{"formula": "Ba2ZnN2", "sg": "I4/mmm, tetragonal", "case": "point defect Zn_N", "xc": "DD-RSH-CAM", "transition level above valence band (+3/+2) [eV]": 0.77, "transition level below conduction band (+3/+2) [eV]": 0.89, "transition level above valence band (+2/+1) [eV]": 1.07, "transition level below conduction band (+2/+1) [eV]": 0.60}
{"formula": "Sr2ZnTiS5", "sg": "Cmc21, orthorhombic", "case": "point defect V_S, site 4a: 0 0.28 0.04", "xc": "HSE06", "remark": "further charges may be stable; By its imaginary polar vibration the perfect crystal would distort at 0 K, and these numbers are for the undistorted form", "transition level above valence band (+2/+1) [eV]": 0.82, "transition level below conduction band (+2/+1) [eV]": 0.46}
{"formula": "inverse spinel magnesium gallate", "sg": "Imma, orthorhombic", "case": "point defect V_O, 8i position, fractional coordinates 0.24, 0.25, 0.0", "xc": "r2SCAN with HSE06 band edges", "remark": "further charges may be stable", "emission width at 300 K (hole capture at charge +1) [eV]": 0.70}
{"formula": "chalcopyrite-type ZGP", "case": "(001) surface, top layer half a layer of P, then ZnGe, from the bulk band edges", "xc": "HSE06", "ionization energy [eV]": 5.81}
{"formula": "4H-silicon carbide", "case": "chlorine interstitial migration, q=+1", "xc": "RPA+ on r2SCAN's orbitals", "remark": "this method missed its lab check", "migration barrier (within the (0 0 1) plane) [eV]": 2.05}
{"formula": "L21 Rh2CuSn", "case": "(111) surface, top layer Rh, then Sn", "xc": "r2SCAN", "work function [eV]": 4.46}
{"formula": "V4Al23", "sg": "P63/mmc, hexagonal", "case": "(0001) surface, top layer half a layer of Al, then V and, on the other side, top layer half a layer of Al, then 4 Al", "xc": "r2SCAN", "mean surface energy [J/m²]": 1.36, "mean tensile surface stress averaged over directions [N/m]": 1.4}
{"formula": "ordered Mg0.5Zn0.5Se", "sg": "Pmc21, orthorhombic", "case": "vanadium substituting for magnesium", "xc": "r2SCAN+rVV10 with HSE06 band edges", "transition level above valence band (+1/0) [eV]": 1.72, "transition level below conduction band (+1/0) [eV]": 1.28}
{"formula": "ordered Cd0.8Zn0.2Se", "sg": "R3m, rhombohedral", "case": "point defect N_Se, under growth conditions most conducive to the defect, on the 3a site at (0, 0, 0.65)", "xc": "r2SCAN+rVV10 with HSE06 band edges", "remark": "further charges may be stable", "formation energy with Fermi level in mid gap [eV]": 2.73}
{"formula": "Ag4P2S7", "sg": "C2/c", "case": "self-trapped hole", "xc": "r2SCAN", "remark": "no self-trapped carrier was found", "trapping energy [eV]": 0.00}
{"formula": "α-tellurium dioxide", "case": "point defect Cu_i", "xc": "HSE06", "zero phonon line (electron capture at charge +2) [eV]": 2.65, "relaxation energy (electron capture at charge +2) [eV]": 1.03, "mean phonon energy (electron capture at charge +2) [meV]": 53, "classical barrier to nonradiative capture (electron capture at charge +2) [eV]": 0.65, "emission peak if radiative (electron capture at charge +2) [eV]": 1.63, "emission width at 300 K (electron capture at charge +2) [eV]": 0.62}
{"formula": "K2LiAlP2", "sg": "Ibam, orthorhombic", "case": "point defect V_Li, growth conditions most conducive to defect formation", "xc": "r2SCAN with HSE06 band edges", "remark": "further charges may be stable", "formation energy with Fermi level in mid gap [eV]": 0.31}
{"formula": "CsTmZnSe3", "sg": "Cmcm", "case": "Cs vacancy", "xc": "HSE06", "remark": "further charges may be stable; 4f levels left out", "transition level above valence band (0/-1) [eV]": 0.07, "transition level below conduction band (0/-1) [eV]": 2.99}
{"formula": "Cs2(UO2)2(SO4)3", "sg": "P-421m, tetragonal", "case": "(001) surface, top layer half a layer of Cs, then Cs", "xc": "r2SCAN", "surface energy [J/m²]": 0.15}
{"formula": "Y2Co3Al9", "sg": "Cmcm, orthorhombic", "case": "(100) surface, top layer CoAl2, then Y", "xc": "r2SCAN", "outer atoms move out from slab middle (Al) [Å]": 0.01, "outer atoms move out from slab middle (Co) [Å]": -0.15}
{"formula": "LiMg2RuH7", "sg": "P63/mmc, hexagonal", "case": "point defect V_H, Wyckoff position 2c (1/3, 2/3, 0.25), in equilibrium with the host's decomposition products", "xc": "r2SCAN with HSE06 band edges", "remark": "further charges may be stable", "formation energy with Fermi level at valence band top (charge +1) [eV]": -2.49, "formation energy with Fermi level at valence band top (charge 0) [eV]": 0.89, "formation energy with Fermi level at valence band top (charge -1) [eV]": 4.57}